DFT results

Y<sub>3</sub>Zn<sub>9</sub>Al<sub>2</sub> (C2/m), Pb atom occupying an Al lattice site, substituted fraction x = 1/4 by HSE12s -> density of states N(E) averaged over approximately E<sub>F</sub> ± 0.4 eV 0.374 states/eV per atom
bcc Cr, substitutional Lu atom, substituted fraction x = 1/32 by HSEsol -> density of states N(E) averaged over approximately E<sub>F</sub> ± 0.4 eV 0.414 states/eV per atom
tetragonal GeP, neutral missing P atom, 32-site supercell by r2SCAN+SOC -> density of states N(E) averaged over approximately E<sub>F</sub> ± 0.4 eV 0.245 states/eV per atom
Ru3PtAl4 (R-3m), neutral Al-on-Ru antisite (8-fold site), 32-atom cell by DFT (r2SCAN) -> density of states N(E) averaged over approximately E<sub>F</sub> ± 0.4 eV 0.187 states/eV per atom
Ba<sub>3</sub>Zn<sub>3</sub>Ga (P-1), K atom occupying a Ba lattice site (7-fold site), substituted fraction x = 1/12 by DFT (r2SCAN) -> density of states N(E) averaged over approximately E<sub>F</sub> ± 0.4 eV 0.751 states/eV per atom
Ca<sub>2</sub>Rh<sub>2</sub>SiGeN<sub>2</sub> (P2<sub>1</sub>/m) by HSE03 -> density of states N(E) averaged over approximately E<sub>F</sub> ± 0.4 eV 0.157 states/eV per atom
Sc2Pd5Au5 (C2/m), Cd substituting for Au (next to 4 Au, 6 Pd and 2 Sc), 1 in 15 by rVV10 -> density of states N(E) averaged over approximately E<sub>F</sub> ± 0.4 eV 0.332 states/eV per atom
half-Heusler CePtBi by DFT (r2SCAN) -> density of states N(E) averaged over approximately E<sub>F</sub> ± 0.4 eV 0.442 states/eV per atom, spin polarisation of the electronic states near the Fermi level 88.40 %, largest on-site spin moment 0.935 Bohr magnetons
CaMg<sub>5</sub>La<sub>2</sub> (C2/m), neutral missing Mg atom (next to 4 Ca and 8 Mg), 32-site supercell by DFT (PBEsol) -> density of states N(E) averaged over approximately E<sub>F</sub> ± 0.4 eV 0.893 states/eV per atom
Ta<sub>6</sub>MoC<sub>7</sub> (C2/m), Hf atom occupying a Ta lattice site (site 1 of 3), substituted fraction x = 1/18 by r2SCAN+SOC -> density of states N(E) averaged over approximately E<sub>F</sub> ± 0.4 eV 0.321 states/eV per atom
TiMoMn<sub>4</sub> (F-43m), Cd atom occupying a Mn lattice site, substituted fraction x = 1/16 by optB86b-vdW -> density of states N(E) averaged over approximately E<sub>F</sub> ± 0.4 eV 1.385 states/eV per atom
NbMo<sub>4</sub>Pt<sub>2</sub>Cu (P-4m2), Mn atom occupying a Cu lattice site, substituted fraction x = 1/4 by r2SCAN+rVV10 -> density of states N(E) averaged over approximately E<sub>F</sub> ± 0.4 eV 0.757 states/eV per atom, spin polarisation of the electronic states near the Fermi level -1.81 %, net spin magnetic moment per cell 3.102 Bohr magnetons, largest on-site spin moment 3.202 Bohr magnetons
Zr8Bi (I4/mmm) by AM05 -> density of states N(E) averaged over approximately E<sub>F</sub> ± 0.4 eV 1.198 states/eV per atom
Sr<sub>2</sub>Au<sub>3</sub>Ga (Pmm2), neutral antisite Au on the Ga sublattice, 24-site supercell by r2SCAN+SOC -> density of states N(E) averaged over approximately E<sub>F</sub> ± 0.4 eV 0.477 states/eV per atom
Pt<sub>5</sub>SnSb (P4/mmm), neutral missing Pt atom (10-fold site), 28-site supercell by DFT (PBEsol) -> density of states N(E) averaged over approximately E<sub>F</sub> ± 0.4 eV 0.395 states/eV per atom
Y5C (R-3m), neutral C vacancy, 24-atom cell by hybrid DFT (HSE06) -> density of states N(E) averaged over approximately E<sub>F</sub> ± 0.4 eV 1.064 states/eV per atom